DFT results

compound	symmetry	case	method	remark	result
Rb2Te2	Pbam	-	r²SCAN+rVV10	-	vib. free energy (50 K) 12 meV atom⁻¹; vib. free energy (100 K) 1 meV atom⁻¹; vib. free energy (200 K) -36 meV atom⁻¹; vib. free energy (298 K) -84 meV atom⁻¹; vib. free energy (600 K) -279 meV atom⁻¹; vib. free energy (1000 K) -597 meV atom⁻¹
MgCdZn2Te4	No. 121	-	r²SCAN+rVV10 and r²SCAN	signs depend on the cell's orientation	piezoelectric strain tensor component d14 2.3 pC/N; piezoelectric strain tensor component d36 0.7 pC/N
zircon-type scandium orthovanadate	-	electron transport	HSE06 + SOC	-	thermopower S with 1e+18 carriers/cm³ at 600 K -595 μV/K; thermopower S with 1e+19 carriers/cm³ at 600 K -398 μV/K; thermopower S with 1e+20 carriers/cm³ at 600 K -208 μV/K; thermopower S with 1e+21 carriers/cm³ at 600 K -68 μV/K
La2ReO5	No. 87	-	r2SCAN	-	one-dimensional r.m.s. amplitude of vibration of lanthanum atoms at 298 K 0.071 Å; one-dimensional r.m.s. amplitude of vibration of rhenium atoms at 298 K 0.059 Å; one-dimensional r.m.s. amplitude of vibration of oxygen atoms at 298 K 0.084 Å
Ca6ZrSe8	No. 225	-	r²SCAN+rVV10	-	highest phonon frequency ω_max 269 cm-1; maximum ωLO(Γ) 269 cm-1; mean phonon frequency 154 cm-1; first-moment Debye temperature 295 K; largest phonon DOS gap 0 cm-1; energy of zero-point lattice vibrations 28.6 meV atom⁻¹
ordered MgTe0.5S0.5	No. 122	-	r²SCAN+rVV10	-	nearest-neighbour bond length d(Mg–S) 2.47 Å; nearest-neighbour bond length d(Mg–Te) 2.77 Å
LiNi(SO4)F	P-1	at 300 K	r²SCAN+U	-	intragrain lattice thermal conductivity along a for a grain size of 100 nm 2.6 W/m·K; single-grain lattice thermal conductivity κl (b axis, 100 nm grain) 2.8 W/m·K; lattice thermal conductivity along the c axis within a single 100 nm grain 2.4 W/m·K
Cu2InAlS4	I-42m	electrons	HSE06 + SOC	-	thermopower S with 1e+18 carriers/cm³ at 300 K -303 μV/K; thermopower S with 1e+19 carriers/cm³ at 300 K -128 μV/K; thermopower S with 1e+20 carriers/cm³ at 300 K -35 μV/K
fct iron platinum	-	-	PBEsol	-	minority-spin electron-phonon coupling constant λ 0.43; electron–phonon transport coupling constant λtr for minority-spin carriers 0.49
chalcopyrite cadmium silicon diarsenide	-	-	HSE06 + SOC	-	intrinsic carrier density at 900 K 1.8e+15 cm⁻³
Ba2Cu2S3	No. 12	valence-band holes	r²SCAN + SOC	The undoped crystal's own electrons and holes change the coefficient by 10 μV/K or more up to 10¹⁸ per cm³ at 600 K and up to 10¹⁹ at 900 K, and the second set's often at heavier doping and lower temperature too. Those values, of which some even have their sign reversed, hang on the gap, and on giving electrons and holes the same relaxation time. r2SCAN usually makes a gap too narrow. HSE06 gives these bands a gap of 1.49 eV	thermopower S with 1e+18 carriers/cm³ at 900 K -170 μV/K; thermopower S with 1e+19 carriers/cm³ at 900 K 368 μV/K; thermopower S with 1e+20 carriers/cm³ at 900 K 348 μV/K; thermopower S with 1e+21 carriers/cm³ at 900 K 167 μV/K
SrGe2O5	No. 2	evaluated at temperature T = 600 K	r2SCAN	-	frequency ω at which the normalized cumulative κL of 100 nm grains reaches 50% 83 cm-1; frequency ω at which the normalized cumulative κL of 100 nm grains reaches 90% 365 cm-1
Ba3Sc2S6	I4/mmm	-	r²SCAN+rVV10	-	theoretical Eg 1.3 eV
nickel(II) formate dihydrate	No. 14	-	r²SCAN+U+rVV10	-	one-dimensional r.m.s. amplitude of vibration of nickel atoms at 298 K 0.102 Å; one-dimensional r.m.s. amplitude of vibration of hydrogen atoms at 298 K 0.195 Å; one-dimensional r.m.s. amplitude of vibration of carbon atoms at 298 K 0.126 Å; one-dimensional r.m.s. amplitude of vibration of oxygen atoms at 298 K 0.134 Å
lithium niobite	No. 194	-	r2SCAN	without LO-TO splitting	ω_max(Γ) 715 cm-1
Sr3Mn2O6	No. 167	evaluated at temperature T = 600 K	r²SCAN+U	-	frequency ω at which the normalized cumulative κL of 100 nm grains reaches 50% 83 cm-1; frequency ω at which the normalized cumulative κL of 100 nm grains reaches 90% 249 cm-1
Bi12SnO20	No. 197	electron transport	HSE06 + SOC	-	thermopower S with 1e+18 carriers/cm³ at 300 K -539 μV/K; thermopower S with 1e+19 carriers/cm³ at 300 K -342 μV/K; thermopower S with 1e+20 carriers/cm³ at 300 K -160 μV/K; thermopower S with 1e+21 carriers/cm³ at 300 K -43 μV/K
laffittite (AgHgAsS3)	-	-	r²SCAN + SOC	-	900 K conductivity-to-relaxation-time ratio (undoped) 0.00083 ×10¹⁸ per Ω m s
NaSiBO4	P63	-	r2SCAN	-	single-crystal elastic constant C11 207 GPa; single-crystal elastic constant C12 55.0 GPa; single-crystal elastic constant C13 33.7 GPa; single-crystal elastic constant C33 182 GPa; single-crystal elastic constant C44 70.3 GPa
BaTe2O6	No. 63	electron transport	r²SCAN + SOC	-	thermopower S with 1e+18 carriers/cm³ at 300 K -517 μV/K; thermopower S with 1e+19 carriers/cm³ at 300 K -320 μV/K; thermopower S with 1e+20 carriers/cm³ at 300 K -141 μV/K; thermopower S with 1e+21 carriers/cm³ at 300 K -38 μV/K
SrAg2S2	I41/amd	-	r2SCAN	-	vibrational frequency with the highest IR intensity 186 cm-1; IR intensity of the most intense mode 422 km/mol; infrared intensity sum 1018 km/mol; maximum polar-mode LO frequency ωLO 362 cm-1
BaSrTa2O7	No. 71	electron transport	HSE06 + SOC	-	thermopower S with 1e+18 carriers/cm³ at 900 K -609 μV/K; thermopower S with 1e+19 carriers/cm³ at 900 K -411 μV/K; thermopower S with 1e+20 carriers/cm³ at 900 K -219 μV/K; thermopower S with 1e+21 carriers/cm³ at 900 K -59 μV/K
HgCdO2	R-3m	-	r2SCAN	-	ε∞ 5.08; ionic permittivity 3.37; index of refraction (n) 2.25; refractive index anisotropy (Δn) 0.352; sub-gap reflectivity R 0.148; electronic polarisability 9.03 Å³ per formula unit
CeCr(BO3)2	No. 148	evaluated at temperature T = 300 K	r²SCAN+U	-	a-axis lattice thermal conductivity 7.6 W/m·K; κL along b 7.6 W/m·K; lattice thermal conductivity along the c axis 5.2 W/m·K
cadmium(II) sulfide	No. 160	-	r²SCAN+rVV10 and r²SCAN	-	single-crystal elastic constant C11 85.6 GPa; single-crystal elastic constant C12 55.3 GPa; single-crystal elastic constant C13 47.9 GPa; single-crystal elastic constant C33 94.6 GPa; single-crystal elastic constant C44 13.7 GPa; single-crystal elastic constant C14 1.5 GPa
Li2ZnGeO4	Pc	-	r2SCAN	-	maximum polar-mode LO frequency ωLO 814 cm-1
Sr2BiGaSe5	Cmc21	-	r²SCAN+rVV10	-	total-energy difference E(nonpolar reference) − E(polar) 149 meV atom⁻¹
Ba2CuO2F2	No. 139	-	r2SCAN	-	Ba-projected mean phonon frequency 110 cm-1; Cu-projected mean phonon frequency 217 cm-1; O-projected mean phonon frequency 356 cm-1; F-projected mean phonon frequency 174 cm-1
MgMnGe2O6	No. 15	-	r²SCAN+U	-	vib. free energy (50 K) 73 meV atom⁻¹; vib. free energy (100 K) 72 meV atom⁻¹; vib. free energy (200 K) 64 meV atom⁻¹; vib. free energy (298 K) 50 meV atom⁻¹; vib. free energy (600 K) -30 meV atom⁻¹; vib. free energy (1000 K) -190 meV atom⁻¹
Pd6Sn2As	P-62m	-	PBEsol + SOC	-	intraband plasma frequency Ωp 3.9 eV; rms Fermi velocity √⟨v_F²⟩ 0.71 ×10⁶ m/s; ω_log 8.2 meV; Allen–Dynes root-mean-square phonon frequency ω2 12 meV; Eliashberg function moment 2∫ω α²F(ω) dω 34 meV²; phonon energy at 50% of the integrated e-ph coupling strength λ 8.0 meV
NaNbS2	P63/mmc	at 600 K	r2SCAN	-	intragrain lattice thermal conductivity along a for a grain size of 100 nm 6.5 W/m·K; single-grain lattice thermal conductivity κl (b axis, 100 nm grain) 6.5 W/m·K; lattice thermal conductivity along the c axis within a single 100 nm grain 1.7 W/m·K
lanthanum monogermanide	No. 63	-	r2SCAN	-	dimensionless electron–phonon coupling (EPC) strength λ 0.48; relative contribution of the three lowest phonon branches to λ 20 %; superconducting transition temperature 0.75 K; superconducting critical temperature Tc (anisotropic calculation) 0.87 K; McMillan superconducting critical temperature 0.85 K; Tc^AD 0.87 K